r2SCAN+rVV10 run on AlZn2LiO4 (space group #31) finished: compression modulus = 125 GPa
r2SCAN+rVV10 run on HgBeGe2As4 (space group #82) finished: compression modulus = 71 GPa
DFT (r2SCAN) run on TaTi2NaC2O2 (space group #166) finished: compression modulus = 188 GPa
DFT (r2SCAN) run on Pd2NiTa (space group #139) finished: compression modulus = 235 GPa
DFT (r2SCAN) run on In2Ca3N3 (space group #139) finished: compression modulus = 76 GPa
DFT (r2SCAN) run on Ti7In2SnB6N2 (space group P3m1) finished: compression modulus = 171 GPa
r2SCAN+rVV10 run on ZnHg2Nb6 (space group #139) finished: compression modulus = 145 GPa
DFT (r2SCAN) run on Nb7ScNa26O32 (space group #1) finished: compression modulus = 74 GPa
r2SCAN+rVV10 run on Sn3CsSe6 (space group #162) finished: compression modulus = 23 GPa
DFT (r2SCAN) run on InSc3Cu4Ba6O10S4 (space group #38) finished: compression modulus = 92 GPa
DFT (r2SCAN) run on ReWSi4 (space group #123) finished: compression modulus = 239 GPa
DFT (r2SCAN) run on Zr3Te2 (space group #139) finished: compression modulus = 41 GPa
DFT (r2SCAN) run on Al7Si4As7 (space group #156) finished: compression modulus = 79 GPa
DFT (r2SCAN) run on WZr15N16 (space group #65) finished: compression modulus = 266 GPa
r2SCAN+U run on V3BiSr4K4O16 (space group #1) finished: compression modulus = 57 GPa
DFT (PBEsol) run on SnMgNa2Se4 (space group #121) finished: compression modulus = 28 GPa
DFT (r2SCAN) run on nickel titanium (space group #62) finished: compression modulus = 158 GPa [experimental value: TiNi (B2, Pm-3m): bulk modulus = 140 GPa]
r2SCAN+rVV10 run on niobium monosulfide (space group #109) finished: compression modulus = 194 GPa
DFT (r2SCAN) run on NbVC (space group P3m1) finished: compression modulus = 228 GPa
r2SCAN+rVV10 run on Y2Lu2C3 (space group #5) finished: compression modulus = 92 GPa
DFT (r2SCAN) run on Al16CdNi31Hf16 (space group #217) finished: compression modulus = 170 GPa
DFT (r2SCAN) run on Zr2Y2Ba3Si16N28 (space group #6) finished: compression modulus = 196 GPa
DFT (r2SCAN) run on HgLi2Cl4 (space group #227) finished: compression modulus = 33 GPa
DFT (r2SCAN) run on MgZnAlO5B (space group #55) finished: compression modulus = 186 GPa
r2SCAN+rVV10 run on CaNa12O7 (space group #148) finished: compression modulus = 44 GPa
DFT (r2SCAN) run on WTi4C4N (space group #166) finished: compression modulus = 294 GPa
DFT (r2SCAN) run on InAuO2 (space group #194) finished: compression modulus = 140 GPa
DFT (PBEsol) run on Co2ZrLuSi2 (space group #11) finished: compression modulus = 159 GPa
DFT (r2SCAN) run on InSc4Se6 (space group #63) finished: compression modulus = 52 GPa
r2SCAN+rVV10 run on zinc-blende GaSb (space group F-43m) finished: compression modulus = 56 GPa [experimental value: bulk modulus = 56.35 GPa (cubic, 298 K)]
DFT (r2SCAN) run on Al3Mo (space group #71) finished: compression modulus = 148 GPa
r2SCAN+U run on FeMg7Si4O16 (space group #2) finished: compression modulus = 133 GPa